Simulation summary

wurtzite aluminium nitride, Li atom occupying an Al lattice site adjacent to a Zn atom occupying an Al lattice site, charge 0, spin 3/2, about Cs symmetry, nucleus: Zn with 4 N at 1.98 to 2.04 Å, part of the defect, 3.78 Å from the atom with the most spin by HSE06 (remark: the isotropic part lacks core polarization) → smallest-magnitude principal value of the ⁶⁷Zn hyperfine tensor -6.50 MHz, zinc-67 hyperfine interaction along the principal axis of intermediate coupling strength -12.9 MHz, principal component of A(⁶⁷Zn) with the largest absolute value -13.6 MHz
hexagonal gallium mononitride, Al atom occupying a Ga lattice site adjacent to a Zn atom occupying a Ga lattice site, charge 0, spin 1/2, about C1 symmetry, nucleus: Zn with 4 N at 1.98 to 2.24 Å, part of the defect, 2.24 Å from the atom with the most spin by HSE06 (remark: the isotropic part lacks core polarization) → smallest-magnitude principal value of the ⁶⁷Zn hyperfine tensor -36.2 MHz, zinc-67 hyperfine interaction along the principal axis of intermediate coupling strength -57.7 MHz, principal component of A(⁶⁷Zn) with the largest absolute value -58.0 MHz